Computed values

tetragonal ordered Zn$_{2}$Ge$_{0.5}$Si$_{0.5}$O$_{4}$ [I-4, #82] by LDA -> formation energy -2.08 eV atom⁻¹
trigonal ordered Ge$_{0.8125}$Si$_{0.1875}$ [P3m1, #156] by r2SCAN (remark: doubtful: it includes the strain energy of another functional's geometry) -> formation energy 0.02 eV atom⁻¹
GeBi2Se2Te2 [I-4m2] by PBE -> formation energy -0.11 eV atom⁻¹
tetragonal GdRu$_{4}$In$_{2}$Sn$_{4}$ [I-42m, #121] by PBE+U -> formation energy -0.16 eV atom⁻¹
rhombohedral ZnGa$_{2}$S$_{4}$ (zinc gallium sulfide) [R-3m, #166] by PBE+D3(BJ) -> formation energy -0.75 eV atom⁻¹
HfVN2 [P3m1] by MACE-MPA-0 (machine-learned potential) -> formation energy -1.41 eV atom⁻¹
orthorhombic SnSrTi$_{2}$O$_{6}$ [Amm2, #38] by TPSS (remark: doubtful: it includes the strain energy of another functional's geometry) -> formation energy -2.77 eV atom⁻¹
monoclinic AuGaO$_{3}$ [C2/c, #15] by r2SCAN (remark: doubtful: it includes the strain energy of another functional's geometry) -> formation energy -0.97 eV atom⁻¹
orthorhombic ordered Zr$_{0.25}$Ti$_{0.75}$Si [Cmc2$_{1}$, #36] by RPBE (remark: doubtful: it includes the strain energy of another functional's geometry) -> formation energy -0.75 eV atom⁻¹
rhombohedral InPO$_{3}$ [R3m, #160] by MACE-MPA-0 (machine-learned potential) (remark: doubtful: it includes the strain energy of another functional's geometry) -> formation energy -1.61 eV atom⁻¹
Cd5S3Se2 [R3m] by PBE -> formation energy -0.62 eV atom⁻¹
monoclinic Pb$_{3}$CGe$_{2}$ [Cm, #8] by vdW-DF-cx -> formation energy 0.80 eV atom⁻¹
Ruddlesden-Popper Ba$_{2}$ZrS$_{4}$ by PBE -> formation energy -1.91 eV atom⁻¹
orthorhombic ordered W$_{0.5}$Mo$_{0.5}$ [Imma, #74], initial structure: Imma by PBEsol -> formation energy -0.01 eV atom⁻¹
tetragonal In$_{6}$AlBN$_{8}$ [P-42m, #111] by MACE-MPA-0 (machine-learned potential) -> formation energy -0.15 eV atom⁻¹
orthorhombic BaSnTi$_{2}$O$_{6}$ [Amm2, #38] by SevenNet-l3i5+D3(BJ) (machine-learned potential) -> formation energy -2.75 eV atom⁻¹
monoclinic VFeP$_{2}$S$_{6}$ [C2, #5] by LDA (remark: doubtful: it includes the strain energy of another functional's geometry) -> formation energy -0.44 eV atom⁻¹
tetragonal GeMgSeTe [P4/mmm, #123] by PET-OMAD-S (machine-learned potential) -> formation energy -0.59 eV atom⁻¹
monoclinic InGa$_{5}$P$_{6}$ [Cm, #8] by PBE -> formation energy -0.38 eV atom⁻¹
orthorhombic AlB$_{5}$As$_{6}$ [Amm2, #38] by PET-OMat-S+D3(BJ) (machine-learned potential) -> formation energy 0.55 eV atom⁻¹
hexagonal AlGa$_{2}$N$_{3}$ [P-6m2, #187] by LDA (remark: doubtful: it includes the strain energy of another functional's geometry) -> formation energy -0.76 eV atom⁻¹
monoclinic ordered Zr$_{0.5}$Ti$_{0.5}$Si [P2$_{1}$/m, #11] by PET-OMat-S (machine-learned potential) -> formation energy -0.82 eV atom⁻¹
hexagonal ordered InGa$_{0.5}$Al$_{0.5}$O$_{3}$ [P-6m2, #187] by r2SCAN -> formation energy -2.26 eV atom⁻¹
tetragonal La$_{2}$TiInO$_{6}$ [P4/mmm, #123] by PBE (remark: doubtful: it includes the strain energy of another functional's geometry) -> formation energy -2.58 eV atom⁻¹